Computed values

The reaction Cl(surface) + HF(g) → F(surface) + HCl(g) on Ge(100)-(2×1), with one Cl on each dimer atom, after replacing 6.3 Cl per nm² by F (1.28 nm² cell) was studied in RPBE//r2SCAN+rVV10 (remark: r2SCAN+rVV10 missed its lab check on metals), where its mean reaction energy (from zero up to this coverage) equals 0.25 eV and its mean reaction energy (from 4.7 per nm² up to this coverage) equals 0.27 eV. The reaction Ge-S + H2S → Ge-SH + H-S of one molecule with one Ge-S bond in a-GeS2 (attack on Ge bonded to 2 S, cleaving one 2.42 Å bond to S that bridges 2 Ge at 89°, site chosen for low product energy) was studied in PBE0-D3(BJ) on r2SCAN+rVV10 geometries (remark: not checked against measurements; a learned potential made the glass), where its energy of the molecule beside the bond before it reacts (relative to the free gas and the empty glass) equals 0.25 eV. the splitting of surface-bound HI into hydrogen and iodine adatoms on the (111) face of rhodium precovered with 11.9 fluorine atoms per square nanometer (surface cell area 1.01 nm²) was studied in optB88-vdW//rev-vdW-DF2 (remark: not checked against measurements; an adsorbed state may be short-lived), where its reaction energy (each species adsorbed separately) equals -0.44 eV. Within r²SCAN, an H atom (neighbours Ga at 1.69 Å (which has 3 O), Zn at 1.83 Å (4 O); nearest O at 2.60 and 2.81 Å) at an O vacancy holding one H (charge 0; as H on metal; the missing O was bonded to 1 Ga and 2 Zn; nearest metals Ga at 1.7 Å, Zn at 2.0 Å, Zn at 2.1 Å, Ga at 2.9 Å and Zn at 3.3 Å) in amorphous Ga-Zn oxide (Ga:Zn = 1:1) (remark: not checked against measurements; a learned potential made the glass; it may ionize in a larger cell; this form is never the stable one in HSE06) is found to have an isotropic ¹H hyperfine coupling of 115 MHz, a principal ¹H hyperfine value (smallest in size) of 112 MHz, a principal ¹H hyperfine value (middle in size) of 113 MHz and a principal ¹H hyperfine value (largest in size) of 119 MHz. Within r2SCAN-D4//ωB97X-D3(BJ), the gas-phase reaction GeCl2I2 + HI → GeClI3 + HCl is found to have a reaction enthalpy at 298 K of -8.0 kJ/mol. Within r2SCAN+rVV10, a free-standing (100) film of 8 cation layers cut from tetragonal (P42/nmc) Hf0.5Zr0.5O2 (indexed on a 3.6 × 3.6 × 5.2 Å cell, Hf and Zr in alternate planes, with 3 NH3 taken up on each face per 37 Å² cell) (remark: not checked against measurements) is found to have an effective coordination number in cation layer 1 (counted from the surface, mean of both faces) of 6.3, an effective coordination number in cation layer 2 (counted from the surface, mean of both faces) of 7.0, an effective coordination number in cation layer 3 (counted from the surface, mean of both faces) of 6.7 and an effective coordination number in cation layer 4 (counted from the surface, mean of both faces) of 6.7. SiCl4 adsorbed on Si-terminated CoSi2(111) precovered with 5.4 Co per nm² (surface cell area 1.12 nm²) was studied in rev-vdW-DF2 (remark: this method missed its lab check on clean surfaces; it binds differently on the clean surface), where its change in adsorption energy from the clean surface (positive if weaker) equals -0.62 eV. the reaction MoO2(acac)2* → MoO2(acac)* + acac* on Mo(321) precovered with 5.4 CH3 per nm² (1.67 nm² cell, acac: acetylacetonate) was studied in harmonic transition-state theory on optB88-vdW//rev-vdW-DF2 (remark: the same calculation in rev-vdW-DF2 missed its lab check on clean surfaces' barriers; the barrier may be far too high, as the path may not begin at the reactant's lowest pose; the layer rearranges into a higher form than its reference, and a lower one may exist; the search may have missed a lower arrangement of the layer; DFT didn't follow the whole path; may be too fast, as any rise to the separated fragments isn't counted), where its log10 of the reaction probability per collision from the gas (300 °C, if the layer doesn't block it) equals 0.0. Within LC-ωPBE-D3(BJ)/SMD//B3LYP-D4, the aqueous etching reaction in which HF acts with HCl to split the Si–N bond of Si(NH2)2(OH)-N(SiH3)2 (a model cluster for Si3N4) (associative mechanism, not the lowest pathway located, 3 additional explicit waters, preformed etchant complex at 1 mol/L) (remark: this method missed its lab check; ωB97M-V's Si-N barriers are far below those from measured etch rates) is found to have a Gibbs energy barrier at 25 °C (largest rise from the reactants or any minimum reached first) of 54.5 kJ/mol. a 3-atom Ir cluster on bare C54-TiSi2(001) (lowest form found, including any reaction with the surface) was studied in r2SCAN+rVV10 (remark: may include a change of the surface itself; it reacts with the surface, and a lower structure may well be missing; the thin slab distorts; the surface is metastable, as it has a lower form), where its net Bader charge on the cluster equals -6.32 e and its adhesion energy against the free cluster frozen in this shape (positive if bound) equals 21.98 eV. An O atom (neighbours Ga at 1.91 Å (which has 5 O), Ga at 1.92 Å (4 O), Ga at 1.96 Å (4 O); 2.16 Å from the defect) at an O vacancy (charge +2; the missing O was bonded to 3 Ga; nearest metals Ga at 1.9 Å, Ga at 2.4 Å, Ga at 2.7 Å, Ga at 3.0 Å and Ga at 3.2 Å) in amorphous Ga2O3 (broadening = 1 eV, energy calibrated to expt. ZnO peak) was studied in r2SCAN with half a core hole (remark: not checked against measurements; a learned potential made the glass), where its peak cross-section of the O K-edge absorption (1st of 4 peaks) equals 1.47 Mb, its peak cross-section of the O K-edge absorption (2nd of 4 peaks) equals 1.07 Mb, its peak cross-section of the O K-edge absorption (3rd of 4 peaks) equals 0.64 Mb and its peak cross-section of the O K-edge absorption (4th of 4 peaks) equals 0.43 Mb. Within r²SCAN, a calcium atom occupying a carbon lattice site (Ca_C) in 4H-silicon carbide (4H, Ca on the C(h) site, relaxed off-center, q = +3, 1 unpaired electron) (remark: rough, as its electronic state depends on the k-points) is found to have a displacement of Ca from the lattice site of 0.96 Å. Within r²SCAN, interstitial C next to interstitial C in C (Fd-3m) (charge -1, C1 symmetry, atom: the defect's C with the longer distance to its nearest C, with 3 C as neighbours) is found to have an on-site force constant (stiffest axis, with all other atoms held) of 90.4 eV/Å², an on-site force constant (middle axis, with all other atoms held) of 62.5 eV/Å² and an on-site force constant (softest axis, with all other atoms held) of 20.4 eV/Å². An O atom (bonded to 1 In and 2 Ga at 1.89 to 2.14 Å) in amorphous ternary oxide containing indium and gallium in a mole ratio of 2 to 1 (pristine structure from quench run 5) was studied in r²SCAN (remark: such values missed their lab check; a learned potential made the glass), where its quadrupole coupling C_Q of ¹⁷O equals 4.73 MHz and its field-gradient asymmetry η equals 0.60. Within r2SCAN+rVV10//rev-vdW-DF2, the ZrF2* → ZrF* + F* step on ZrSi2(021) with Si termination and axes c < a < b (remark: the same calculation in rev-vdW-DF2 missed its lab check) is found to have an activation barrier from the adsorbed reactant of 0.89 eV. Within r2SCAN+rVV10, the MoSi2(110)/wz-AlN(0001)/MoSi2(110) stack in short circuit (8 cation planes thick, tetragonal MoSi2 strained to fit the film, abrupt single-domain model, polarized from bottom to top, with one N vacancy in the outermost layer at the bottom interface, one per 75 Å², neutral cell) (remark: not checked against measurements; an electrode reconstructed) is found to have a distance from the emptied site to the nearest Si (after relaxation) of 1.58 Å, a distance from the emptied site to the nearest N (after relaxation) of 2.84 Å and a distance from the emptied site to the nearest Al (after relaxation) of 1.86 Å. An N atom (in C16H41HfN4, which has no bond to the surface; bonded to H, 2 C and Hf) of reacted Hf(NEt2)4 (turned into C16H41HfN4 (with H from the slab, with no bond to the surface)) on Ru(0001), with a full layer of H in fcc hollows (coverage 0.63 per nm²) was studied in r2SCAN on r2SCAN+rVV10 geometries (remark: other products may be lower; the hole is probably overscreened in this small cell), where its Bader charge of N (with the core hole, counting its charge) equals -1.24 e and its adsorbate's gain of Bader electrons with the core hole (which overstates the charge transfer) equals 0.34. A C atom (in C6H20AlN3; bonded to 3 H and N; C-N 1.45 Å) of reacted Al(NMe2)3 (turned into C6H20AlN3 (with H2 from the slab, on O)) on α-quartz SiO2(0001) with 9.7 geminal silanols per nm² (coverage 0.70 per nm²) was studied in r2SCAN on r2SCAN+rVV10 geometries (remark: other products may be lower), where its Bader charge of C (ground state) equals 0.39 e, its Bader charge of C (with the core hole, counting its charge) equals -0.76 e and its adsorbate's gain of Bader electrons with the core hole (which overstates the charge transfer) equals 0.06. An In atom (bonded to 4 O; to 5 O without the defect; 3.35 Å from the defect) at interstitial H (charge +1; as a hydroxyl; nearest metals In at 2.6 Å, In at 2.6 Å, Zn at 2.7 Å, In at 2.8 Å and In at 3.3 Å) in amorphous multicomponent oxide with In, Ga and Zn cations in a mole ratio of 10:1:1 was studied in LAK on r2SCAN geometries (remark: such values missed their lab check, which had only other elements; a learned potential made the glass), where its quadrupole coupling C_Q of ¹¹⁵In equals 239 MHz. Within rev-vdW-DF2//r2SCAN+rVV10, the etch step *OH + *OH → *O + H2O(g) (H2O forming from OH and a neighbouring OH; once the site has reacted with 2 HCl) on monoclinic ZrO2 (001) surface without adsorbates (1.07 nm² surface cell) (remark: not checked against measurements; the initial surface may have a lower form; the product is barely a minimum; the surface is metastable, as it has a lower form) is found to have a reverse barrier (from the adsorbed products) of 0.01 eV. A surface O atom (bonded to 2 Hf, and to Hf of the adsorbate; 1.5 Å below the adsorbate-free surface's top heavy atom) beside the adsorbed product of the step O-H* + O-Hf(C5H5)(NMe2)2* → (O)2Hf(C5H5)(NMe2)* + HNMe2 (earlier: HfCp(NMe2)3 binds at O-H and loses NMe2 as HNMe2) on amorphous HfO2 with a surface OH density of 6.7 nm⁻² (coverage 0.84 × 10¹⁴ cm⁻²) was studied in HSE06 ΔSCF on r2SCAN+rVV10 geometries (remark: its lab check passed, but had no case like this; one small patch, and a learned potential made the glass; the product may have lower forms), where its core-level O 1s binding energy (from the vacuum level of the adsorbate-free surface, calibrated to one measured line) equals 534.57 eV and its core-level O 1s binding-energy shift (relative to the substrate's own line) equals 0.22 eV. Within r2SCAN+rVV10, the band of the Si-H stretch of SiH bonded to three Si (2 modes per cell) beside the reacting site before the step Ga(CH3)3(g) → Ga(CH3)2* + CH3* (at two bonded surface atoms (bare Si and bare Si)) on otherwise H-terminated Si(110) (cell area 1.3 nm²) is found to have a harmonic wavenumber (intensity-weighted mean) of 2156 cm-1, an anharmonic wavenumber (Morse estimate) of 2077 cm-1 and a harmonic wavenumber with D in place of H of 1551 cm-1. Within ωB97M-V//ωB97X-D3(BJ), the gas-phase protolysis RuOClF3 + HCl → RuOCl2F2 + HF (remark: this method missed its lab check on transition metals' reaction enthalpies) is found to have a reaction enthalpy at 298 K of -36.8 kJ/mol, a Gibbs energy of reaction at 100 °C and 1 bar of -35.7 kJ/mol, a Gibbs energy of reaction at 200 °C and 1 bar of -35.4 kJ/mol, a Gibbs energy of reaction at 300 °C and 1 bar of -35.1 kJ/mol and a Gibbs energy of reaction at 400 °C and 1 bar of -34.9 kJ/mol. Mn at the coincidence interface of Mo(110) with N-terminated wurtzite AlN(000-1) (one solute atom per 0.84 nm², matched at 6:5 surface cells, rotated by 19.5°, AlN strained by 1.4% and -0.6%) was studied in r²SCAN (remark: not checked against measurements; an idealized interface, with no sites tried inside the AlN), where its free-surface segregation energy from a substitutional site in bulk Mo (negative if bound) (solute on the Mo fracture surface) equals -0.62 eV. Within ωB97M-V//r2SCAN+rVV10, the reaction AlCH3(g) + H* → AlH(CH3)* (insertion in a surface bond) at a surface N atom on H-covered GaN(000-1) surface (fractional H surface coverage 0.75, slab supercell with 1.05 nm² surface area per side) (remark: not checked against measurements) is found to have an activation barrier (from the adsorbed state) of 1.16 eV, a transition-state energy (relative to the separated reactants) of -0.44 eV and a reverse barrier of 2.33 eV. Within PBEsol on r2SCAN+rVV10 geometries, a shorted capacitor of polar (Pca21) Hf0.5Zr0.5O2 (001) between W(110) electrodes (8 cation planes thick, ordered alloy, bcc W strained to fit the film, abrupt single-domain model, polarization counted from cubic fluorite, with 1/2 O removed for each outermost cation at its top interface, polarized away from the top interface) (remark: not checked against measurements) is found to have an out-of-plane electric field in the film (negative if it opposes the polarization) of 2.6 MV/cm. Within TASK, a regular C-C bond with added H and OH near the interface of SiO2 on the polar faces of 4H-SiC (model 4) (1.1 Å into the 4H-SiC from interface 1, the Si face, (0001), of 4H-SiC against SiO2) (remark: one site in one model; a lower structure may be missing; the defect moves or rebonds away from this site; its depth differs with its charge; the same calculation in HSE06 missed its lab check) is found to have a transition level above valence band of 4H-SiC (+1/0) of 0.69 eV. Within rev-vdW-DF2, the surface reaction Si3H8* → SiH3SiHSiH3* + H* on CsCl-type RuSi (110), Ru/Si-terminated, carrying 12.3 O per nm² beforehand (surface cell area 0.97 nm²) (remark: not checked against measurements; the surface itself rearranges; the layer rearranges into a lower form than its reference; an adsorbed state may be short-lived; it may split as it lands; the layer has a lower arrangement that the search missed; the search may have missed a lower arrangement of the layer; may include a further rebuilding of the surface) is found to have a reaction energy (each species adsorbed separately) of -0.48 eV. An O atom (bonded to 2 In and 2 Zn; 3.69 Å from the defect) at interstitial H (charge -1; as H on metal; nearest metals In at 1.7 Å, Zn at 1.8 Å, In at 2.1 Å, In at 3.3 Å and In at 3.4 Å) in amorphous In-Zn oxide (In:Zn = 2:1) was studied in r²SCAN (remark: not checked against measurements; a learned potential made the glass; usually not the lowest form at this charge; without the cell's charged background, about 0.2 eV higher per unit of positive charge; with the core hole its sign may differ), where its initial-state O 1s binding-energy shift (relative to its element's mean in the defect-free film) equals 0.23 eV and its initial-state O 1s binding-energy shift (relative to the same atom without the defect) equals -0.04 eV. The removal of one surface atom as SrCl2(g) on bare tetragonal SrTiO3(001), SrO-ended, after 5.0 O per nm² were each replaced by 2 Cl (1.21 nm² surface cell) was studied in rev-vdW-DF2//r2SCAN+rVV10 (remark: not checked against measurements; a rebuilt layer, which a real surface needn't reach; an upper bound), where its removal energy (at the easiest site found, with any ligands taken from the surface) equals 3.03 eV. Within G0W0@PBEsol on r2SCAN+rVV10 geometries, perovskite-structured KNbO3 (biaxially strained (110) film (-2%), space group Amm2) (remark: not checked against measurements) is found to have a theoretical band gap of 3.59 eV. Within r²SCAN, Ti substituting for Mo at the coincidence interface of tetragonal MoSi2(110) with Ta-terminated WC-type TaN(0001) (one solute atom per 0.71 nm², matched at 4:9 surface cells, rotated by 0.1°, TaN strained by 2.8% and 2.5%) (remark: this method missed its lab check; an idealized interface, with no sites tried inside the TaN; the host has moments that may be an artifact; the conductor would break within itself first) is found to have a Rice-Wang change in the work of separation per solute atom (negative if embrittling) (solute on the TaN fracture surface) of 1.23 eV and a change in the work of separation per area (solute on the TaN fracture surface) of 0.28 J/m².